DFT results

orthorhombic Nb13Ti3 (No. 38), Mo at the Ti position (next to 12 Nb and 2 Ti), substituted fraction x = 1/6 | r2SCAN meta-GGA | density of states within about 0.4 eV of the Fermi level: 1.378 states/eV per atom
Zr3NbSe8 (R-3m) | TM | density of states within about 0.4 eV of the Fermi level: 0.349 states/eV per atom